DFT results

Zr2IrPt3Si4 (P-4m2), neutral Si self-interstitial, 40 atoms/cell | r2SCAN | density of states within about 0.4 eV of the Fermi level 0.261 states/eV per atom
C15 TiCo2 | LDA | density of states within about 0.4 eV of the Fermi level 1.341 states/eV per atom
(110)-oriented Mg4Ag5Zn surface (P4/mmm), 4.6 Å slab | vdW-DF-cx (remark: doubtful: it includes the strain energy of another functional's geometry) | surface energy 1.2 J/m²
Ga2AlPAs2 (Imm2) | PET-OMat-S (machine-learned potential) | shear modulus (Hill average) 41.23 GPa | Young's modulus (Hill average) 102.6 GPa | Poisson's ratio (Hill average) 0.244 | Vickers hardness (empirical estimate) 6.225 GPa | longitudinal speed of sound in a polycrystal 5.364 km/s | transverse speed of sound in a polycrystal 3.122 km/s
FrAt (Pm-3m) | TASK | hole mass (harmonic mean over directions) 1.131 m_e
CaMgYZn (F-43m) | AM05 (remark: doubtful: it includes the strain energy of another functional's geometry) | formation energy -0.1 eV per atom
Pt3TeSe5, Bi-on-Te substitution in a sheet, sublattice concentration 1/4 | HSE06 | calculated widest gap near the Fermi level 1.222 eV | calculated gap between filled and empty levels 0.000 eV
Ba2Pt6AlP (R-3m), neutral Ba self-interstitial, vs. pure elements, 30 atoms/cell | PBEsol | formation energy 2.3 eV
YNbAsO (P4/nmm) | r2SCAN | lattice constant a 3.956 Å | lattice constant c 9.024 Å
NaBa3Ta2O9 (P-3m1), F-on-O substitution (next to 2 Ta), sublattice concentration 1/18 | HSE06 | density of states within about 0.4 eV of the Fermi level 0.369 states/eV per atom
Ni3Ge2 (R-3m), (0001) surface, 12.2 Å film | r2SCAN | mean distance to the nearest neighbour 2.380 Å | distance between the film's outermost nuclei 10.62 Å | shortest distance between two atoms 2.331 Å
Mg2NiAu4 (I4/mmm), Fe-on-Ni substitution, sublattice concentration 1/4 | PBEsol | density of states within about 0.4 eV of the Fermi level 0.376 states/eV per atom | spin polarisation near the Fermi level -15.39 % | net spin moment of the cell 2.39 μB | largest spin moment on one atom 2.630 μB
cubic BAs, Mn-on-B substitution, sublattice concentration 1/27 | LDA (remark: doubtful: the moment doesn't fit the electron count, so bands are partly filled on this k-mesh) | net spin moment of the cell 3.858 μB | largest spin moment on one atom 3.290 μB
FeCo3Pd2 (P3m1) | HSE06 (remark: doubtful: it includes the strain energy of another functional's geometry) | formation energy -0.1 eV per atom
TiSi, (010)-oriented slab, t ≈ 8 Å, outermost Ti atoms replaced with Hf | LDA | work function 3.8 eV
CsLiTeBr4Cl2 (C2) | PBEsol | shear modulus (Hill average) 4.35 GPa | Young's modulus (Hill average) 11.64 GPa | highest zone-centre vibration of the computed cell 284.4 cm⁻¹ | energy of mixing from CsLiTeCl6 and CsLiTeBr6 in the P312 structure -0.681 meV/atom | Poisson's ratio (Hill average) 0.338 | longitudinal speed of sound in a polycrystal 2.285 km/s
BeHg3Te4 (Amm2), Ag-on-Hg substitution (site 2 of 2), sublattice concentration 1/12 | SG4 | substitution energy 0.4 eV
(010)-oriented CrPt5 surface (Cmmm), 17.5 Å slab | HISS | net magnetic moment 0.9 μB per atom
SrCuMnSe3 (Cmcm), (110) surface, 3.7 Å film | r2SCAN | mean distance to the nearest neighbour 2.470 Å | distance between the film's outermost nuclei 2.649 Å | shortest distance between two atoms 2.318 Å
Sc4TiN4 (I4/m), (100) surface, 13.9 Å film | HISS | calculated band gap 0.0 eV
CaCu3S3 (R-3), neutral S self-interstitial, vs. pure elements, 28 atoms/cell | TM (remark: doubtful: it includes the strain energy of another functional's geometry) | formation energy 1.0 eV
Y2InN (R-3m), C-on-N substitution, sublattice concentration 1/7 | rev-vdW-DF2 (remark: doubtful: it includes the strain energy of another functional's geometry) | substitution energy 2.6 eV
TiTaNbC3 (P3m1), neutral C vacancy (site 3 of 6), 48 atoms/cell | PBEsol | density of states within about 0.4 eV of the Fermi level 0.326 states/eV per atom
two-layer pseudowollastonite (CaSiO3), In-on-Ca substitution (site 2 of 2), sublattice concentration 1/6 | PBEsol | net spin moment of the cell 1 μB
HfZrGe2 (R-3m), neutral Zr-on-Hf antisite, 28 atoms/cell | r2SCAN | density of states within about 0.4 eV of the Fermi level 0.223 states/eV per atom
PdSnSe4 (C2/m), two-dimensional structure, 4L | HSE06+D3 | ionization potential 5.7 eV
Ca4MgSe5 (R-3m) | BEEF-vdW | calculated widest gap near the Fermi level 2.262 eV | calculated gap between filled and empty levels 2.262 eV
Ni2InO4 (I4_1/amd) | HSE06 | spin polarisation near the Fermi level 100 % | largest spin moment on one atom 1.453 μB
Mg2Cd4Se5Te (Cm) | r2SCAN | hole mass (harmonic mean over directions) 0.359 m_e
AuAgIn (P4/nmm) | PBEsol | density of states within about 0.2 eV of the Fermi level 0.334 states/eV per atom
(100)-oriented TiAl3-type TaNi3 surface, 5.4 Å slab | LDA | density of states within about 0.2 eV of the Fermi level 1.099 states/eV per atom
(11-20)-oriented BaAuZnIn surface (R3m), 11.4 Å slab | LDA (remark: doubtful: it includes the strain energy of another functional's geometry) | surface energy 1.0 J/m²